| Compound | Space group | Method | Result |
|---|---|---|---|
| C<sub>3</sub>H<sub>7</sub>ClN<sub>8</sub> | P-1, no. 2 | r²SCAN+rVV10 | hull distance 230 meV/atom; E<sub>coh</sub> 4.26 eV per atom; calculated density 1.78 g/cm³ |
| Mg<sub>2</sub>InGa<sub>6</sub> | Immm, no. 71 | DFT (r2SCAN) | mean Bader effective charge Q<sub>B</sub> of Mg 1.57 e; mean Bader effective charge Q<sub>B</sub> of In 0.32 e; mean Bader effective charge Q<sub>B</sub> of Ga -0.58 e |
| CaLa3Rh2Si6 | P6/mmm | DFT (r2SCAN) | imaginary dielectric function ε<sub>2</sub> (interband only) at 3 eV 13; imaginary dielectric function ε<sub>2</sub> (interband only) at 5 eV 10 |
| AuTeO<sub>4</sub> | C2/m, no. 12 | hybrid DFT (HSE06) | calculated min. direct gap 1.50 eV; calculated E<sub>g</sub> (with SOC) 1.34 eV; calculated direct gap E<sub>g</sub>,dir with spin-orbit coupling included 1.40 eV |
| TaRhGe | F-43m | hybrid DFT (HSE06) | calculated min. direct gap 2.25 eV; calculated E<sub>g</sub> (with SOC) 1.63 eV; calculated direct gap E<sub>g</sub>,dir with spin-orbit coupling included 2.07 eV |
| CaSc<sub>2</sub>Ru | P4/mmm, no. 123 | DFT (r2SCAN) | imaginary dielectric function ε<sub>2</sub> (interband only) at 3 eV 9.9; imaginary dielectric function ε<sub>2</sub> (interband only) at 5 eV 6.3 |
| Pd<sub>3</sub>Bi<sub>2</sub>P | Cmcm, no. 63 | DFT (r2SCAN) | abs. cross section per particle volume (small sphere in water, 400–700 nm) 15 μm²/μm³; abs. cross section per particle volume (small sphere in water, 700–1350 nm) 4.3 μm²/μm³ |
| NpAl<sub>3</sub> | Pm-3m, no. 221 | DFT (r2SCAN) | position of the reflectivity dip 720 nm; minimum reflectance of the dip 53 % |
| BaAuScTe<sub>3</sub> | P2<sub>1</sub>/m, no. 11 | r²SCAN+rVV10 | second-order elastic constant C<sub>44</sub> 21.4 GPa; second-order elastic constant C<sub>55</sub> 14.7 GPa; second-order elastic constant C<sub>66</sub> 35.7 GPa; second-order elastic constant C<sub>15</sub> -7.9 GPa; second-order elastic constant C<sub>25</sub> -3.7 GPa; second-order elastic constant C<sub>35</sub> 5.1 GPa |
| ordered Rb<sub>0.5</sub>K<sub>0.5</sub>SnBi | P3m1, no. 156 | r²SCAN shifted to the HSE06 gap+SOC | n<sub>o</sub>(589 nm) 4.17; index of refraction for c-polarized light (589 nm) 3.02 |
| PdAg<sub>9</sub>Au<sub>2</sub> | P4/mmm, no. 123 | DFT (r2SCAN) | modulus of rigidity 34.2 GPa; Young's modulus E 93.5 GPa; ν 0.37; calculated density 11.9 g/cm³; K 117 GPa; universal anisotropy index A^U 1.2 |
| Ac<sub>2</sub>TlIn | Fm-3m, no. 225 | DFT (r2SCAN) | mean atomic volume 35 A^3/atom |
| BiGaF<sub>6</sub> | R-3, no. 148 | DFT (r2SCAN) | m* of holes parallel to the (001) plane 3.6 m_0; m<sub>h</sub>* (∥ c) 2.0 m_0 |
| Cr<sub>3</sub>CoAs<sub>4</sub> | P2/m, no. 10 | DFT (r2SCAN) | Co–As nearest-neighbor distance 2.46 Å; Cr–As nearest-neighbor distance 2.51 Å |
| Sr<sub>2</sub>MgPd<sub>4</sub>Si<sub>3</sub> | P-4m2, no. 115 | DFT (r2SCAN) | formation enthalpy -0.7 eV per atom |
| SiB3 | Imma | r²SCAN+SOC | magnitude of the valence-band spin splitting 0.00 meV; valence-band spin-splitting strength α<sub>v</sub> 0.00 eV Å; spin-orbit-induced spin splitting in the conduction band 0.00 meV; conduction-band spin-splitting constant α 0.00 eV Å |